Formula & Symmetry & Theory & Highest polar longitudinal frequency [cm-1] \\
\hline
iron orthoniobate & C2/m, no. 12 & r²SCAN+U and HSE06 & 1005 \\
BaSrGeO₄ & P2₁2₁2₁, no. 19 & r²SCAN & 813 \\